Simulation summary

When a surface O atom (bonded to H and 2 Al, and to Hf of the adsorbate; donating 2 H bonds to O; level with the adsorbate-free surface's top heavy atom; O-Al 1.86 to 2.09 Å, O-adsorbate Hf 2.25 Å) beside the adsorbed product of the step O-H* + HfI4 → O-HfI3* + HI on surface-hydroxylated (0001) α-Al2O3 (areal density of bridging OH = 15.3 nm⁻²) (at a coverage of 0.73/nm²) is calculated with PBEsol ΔSCF on r²SCAN+rVV10 geometries (remark: its lab check passed, but had no case like this; the product may have lower forms), the oxygen 1s ionisation energy referred to the adsorbate-free surface's vacuum level after calibration against a single measured line is 535.91 eV and the O 1s core-level shift with respect to the substrate line is 1.57 eV.